DFT results

DFT-LDA gives V_Se⁰ (next to 2 Bi and 1 Sc) in a sheet of BiScSSeTe (supercell of 20 atoms) a height between the outermost atoms of 6.665 Å, a mean outward shift of the defect site's first shell of neighbours of -0.010 Å and a largest shift of a host atom of 0.338 Å.

GGA-PBEsol gives As_Te (6-fold site) in a sheet of scandium sesquitelluride (x_As = 8.33%) a height between the outermost atoms of 6.821 Å, a mean distance from the doped site to its 6 nearest neighbours of 2.812 Å and a change in area per atom of -1.785 %.

GGA-PBE predicts that Nb_Ti in a sheet of TiZrSe4 (x_Nb = 16.7%) has a height between the outermost atoms of 3.221 Å, a mean distance from the doped site to its 6 nearest neighbours of 2.618 Å and a change in area per atom of -0.250 %.

GGA-PBE gives Li_Mn in a sheet of manganous bromide (x_Li = 8.33%) a height between the outermost atoms of 3.054 Å, a mean distance from the doped site to its 6 nearest neighbours of 2.751 Å and a change in area per atom of -0.938 %.

GGA-PBEsol gives Sb_Sn in a sheet of tin(II) oxide (x_Sb = 12.5%) a height between the outermost atoms of 2.435 Å, a mean distance from the doped site to its 4 nearest neighbours of 2.100 Å and a change in area per atom of -0.650 %.

GGA-PBE predicts that V_Se⁰ in a sheet of gallium monoselenide (supercell of 36 atoms) has a height between the outermost atoms of 5.083 Å, a mean outward shift of the defect site's first shell of neighbours of -0.266 Å and a largest shift of a host atom of 0.318 Å.

GGA-PBEsol gives Ta_Mo in a sheet of MoSnS4 (x_Ta = 25%) a height between the outermost atoms of 3.174 Å, a mean distance from the doped site to its 6 nearest neighbours of 2.467 Å and a change in area per atom of 1.261 %.

GGA-PBE predicts that In_Te⁰ (next to 2 Bi, 2 In and 2 Sb) in a sheet of InBi2SbTe3Se3 (supercell of 20 atoms) has a height between the outermost atoms of 7.766 Å, a mean outward shift of the defect site's first shell of neighbours of 0.045 Å and a largest shift of a host atom of 0.459 Å.

r²SCAN predicts that Te_Se⁰ (site 1 of 2) in a sheet of MoSeTe (supercell of 36 atoms) has a height between the outermost atoms of 3.935 Å, a mean outward shift of the defect site's first shell of neighbours of 0.025 Å and a largest shift of a host atom of 0.070 Å.

GGA-PBEsol gives V_Te⁰ in a sheet of gallium monotelluride (supercell of 36 atoms) a height between the outermost atoms of 5.380 Å, a mean outward shift of the defect site's first shell of neighbours of -0.388 Å and a largest shift of a host atom of 0.464 Å.

GGA-PBE gives Ag substituting for Sn (site 2 of 2) in a sheet of CdSn3O4 (16.7% Ag) a height between the outermost atoms of 2.426 Å, a mean distance from the doped site to its 4 nearest neighbours of 2.448 Å and a change in area per atom of 5.007 %.

GGA-PBEsol gives a neutral I vacancy in a sheet of MgI2 (36-atom cell) a height between the outermost atoms of 3.455 Å, a mean outward shift of the defect site's first shell of neighbours of -0.059 Å and a largest shift of a host atom of 0.137 Å.

GGA-PBEsol predicts that V_Zr⁰ (site 1 of 2) in a sheet of TaZr2HfS8 (supercell of 24 atoms) has a height between the outermost atoms of 3.029 Å, a mean outward shift of the defect site's first shell of neighbours of 0.018 Å and a largest shift of a host atom of 0.179 Å.

PBE+D3(BJ) gives a nanosheet of hexagonal hafnium(IV) selenide (space group P63/mmc, No. 194) (4-layer) (remark: doubtful: the cell may not be fully relaxed) a height between the outermost atoms of 22.46 Å and a mean spacing of the layers of 6.365 Å.

GGA-PBE gives V_Se⁰ in a sheet of palladium(II) selenite (supercell of 20 atoms) a height between the outermost atoms of 3.922 Å, a mean outward shift of the defect site's first shell of neighbours of -0.220 Å and a largest shift of a host atom of 0.757 Å.

GGA-PBEsol gives V_Cd⁰ in a sheet of CdMgCl4 (supercell of 24 atoms) a height between the outermost atoms of 3.327 Å, a mean outward shift of the defect site's first shell of neighbours of -0.182 Å and a largest shift of a host atom of 0.884 Å.

GGA-PBEsol gives a (001)-oriented slab of nickel monohydride (~11 Å thick, outermost Ni replaced by V) a height between the outermost atoms of 10.81 Å and a distance from a replaced site to the nearest atom of the rest of the film of 1.963 Å.

GGA-PBEsol predicts that V_Ge⁰ in a sheet of GeBi2Te4 (+1% in-plane biaxial strain, 28-atom supercell) has a height between the outermost atoms of 10.89 Å, a mean outward shift of the defect site's first shell of neighbours of -0.198 Å and a largest shift of a host atom of 0.218 Å.

GGA-PBE predicts that P_S in a sheet of Ge2SSe (doped with 12.5% phosphorus, biaxially strained in-plane by -1.2%) has a height between the outermost atoms of 2.718 Å, a mean distance from the doped site to its 3 nearest neighbours of 2.470 Å and a change in area per atom of 0.000 %.

GGA-PBE predicts that S_Se⁰ in a sheet of WSSe (supercell of 36 atoms) has a height between the outermost atoms of 3.309 Å, a mean outward shift of the defect site's first shell of neighbours of -0.006 Å and a largest shift of a host atom of 0.049 Å.

r2SCAN+rVV10 gives a nanosheet of hexagonal CdH2O2 (1-layer-thick film) a height between the outermost atoms of 4.150 Å and a lattice constant a of 3.504 Å.

GGA-PBE gives As_S in a sheet of zirconium disulphide (doped with 4.17% arsenic, biaxially strained in-plane by +1%) a height between the outermost atoms of 3.112 Å, a mean distance from the doped site to its 3 nearest neighbours of 2.723 Å and a change in area per atom of 0.000 %.

GGA-PBE predicts that Sn_Ti in a sheet of titanous chloride (x_Sn = 25%) has a height between the outermost atoms of 2.967 Å, a mean distance from the doped site to its 6 nearest neighbours of 2.805 Å and a change in area per atom of 13.50 %.

GGA-PBEsol predicts that V_Hf⁰ in a sheet of hafnium(IV) sulfide (supercell of 36 atoms) has a height between the outermost atoms of 2.924 Å, a mean outward shift of the defect site's first shell of neighbours of -0.093 Å and a largest shift of a host atom of 0.114 Å.